{"formula": "ZrHf2Li6N6", "sg": "#162", "xc": "r²SCAN", "mean Bader basin volume (Li) [Å³]": 2.9, "mean Bader basin volume (Hf) [Å³]": 10.6, "mean Bader basin volume (Zr) [Å³]": 10.7, "mean Bader basin volume (N) [Å³]": 16.7}
{"formula": "TiCuBi2S5", "sg": "#36", "xc": "r²SCAN+rVV10", "mean Bader basin volume (Bi) [Å³]": 22.3, "mean Bader basin volume (Cu) [Å³]": 12.3, "mean Bader basin volume (Ti) [Å³]": 9.4, "mean Bader basin volume (S) [Å³]": 23.5}
{"formula": "InCr2Te4", "sg": "Fd-3m", "xc": "r²SCAN+rVV10", "mean Bader basin volume (In) [Å³]": 26.1, "mean Bader basin volume (Cr) [Å³]": 12.9, "mean Bader basin volume (Te) [Å³]": 37.6}
{"formula": "hexagonal MnTmO3", "sg": "#185", "xc": "r²SCAN+U", "mean Bader basin volume (Tm) [Å³]": 11.8, "mean Bader basin volume (Mn) [Å³]": 9.1, "mean Bader basin volume (O) [Å³]": 13.0}
{"formula": "C10H22MgO2", "sg": "#15", "xc": "r²SCAN+rVV10", "mean Bader basin volume (Mg) [Å³]": 6.1, "mean Bader basin volume (H) [Å³]": 6.9, "mean Bader basin volume (C) [Å³]": 9.5, "mean Bader basin volume (O) [Å³]": 13.8}
{"formula": "Ce3PdPt2InSn2", "sg": "Amm2", "xc": "r²SCAN", "mean Bader basin volume (Ce) [Å³]": 20.8, "mean Bader basin volume (Pd) [Å³]": 21.6, "mean Bader basin volume (Pt) [Å³]": 27.2, "mean Bader basin volume (In) [Å³]": 22.1, "mean Bader basin volume (Sn) [Å³]": 24.0}
{"formula": "C8H7IO4", "sg": "#43", "xc": "r²SCAN+rVV10", "mean Bader basin volume (C) [Å³]": 8.9, "mean Bader basin volume (H) [Å³]": 6.4, "mean Bader basin volume (O) [Å³]": 16.2, "mean Bader basin volume (I) [Å³]": 43.7}
{"formula": "Y3Rh2PtZn3", "sg": "P-62m", "xc": "r²SCAN", "mean Bader basin volume (Y) [Å³]": 15.1, "mean Bader basin volume (Rh) [Å³]": 25.8, "mean Bader basin volume (Pt) [Å³]": 25.0, "mean Bader basin volume (Zn) [Å³]": 16.3}
{"formula": "K2TlBiI6", "sg": "R3", "xc": "r²SCAN+rVV10", "mean Bader basin volume (K) [Å³]": 23.4, "mean Bader basin volume (Tl) [Å³]": 32.6, "mean Bader basin volume (Bi) [Å³]": 24.6, "mean Bader basin volume (I) [Å³]": 55.7}
{"formula": "AlZn4Au3Y2", "sg": "#115", "xc": "r²SCAN", "mean Bader basin volume (Y) [Å³]": 16.1, "mean Bader basin volume (Au) [Å³]": 26.6, "mean Bader basin volume (Zn) [Å³]": 16.2, "mean Bader basin volume (Al) [Å³]": 11.7}
{"formula": "GaHf4Ge7", "sg": "#119", "xc": "r²SCAN", "mean Bader basin volume (Hf) [Å³]": 14.3, "mean Bader basin volume (Ga) [Å³]": 16.7, "mean Bader basin volume (Ge) [Å³]": 19.7}
{"formula": "AlB2-type VB2", "sg": "#191", "xc": "r²SCAN", "mean Bader basin volume (V) [Å³]": 8.0, "mean Bader basin volume (B) [Å³]": 7.7}